Simulation summary

1. trigonal InAl2P2As (#156): PET-MAD-S 1.6 (machine-learned potential) lowest zone-center optical phonon frequency (negative if imaginary) 56.84 cm⁻¹
2. monoclinic scandium bismuth iron oxide Sc2BiFeO6 (#8): PET-OMat-S (machine-learned potential) lowest zone-center optical phonon frequency (negative if imaginary) 67.85 cm⁻¹